Compound & Symmetry & Functional & Heat of formation [eV per atom] \\
\hline
SbPI6 & R3 & r²SCAN+rVV10 & -0.20 \\
Na-Ni-Ga compound Na8Ni3Ga4 & P-3m1 & r²SCAN+rVV10 & -0.15 \\
CaTl2Pb & P4/mmm & DFT-PBEsol & -0.31 \\
CeTi2Si2 (cerium titanium silicide) & I4/mmm & DFT-PBE & -0.68 \\